An ultrathin sheet of GeSSe (constrained to the SnSSe lattice) was studied in HSE06 hybrid DFT, where its E_vac − E_CBM equals 5.93 eV.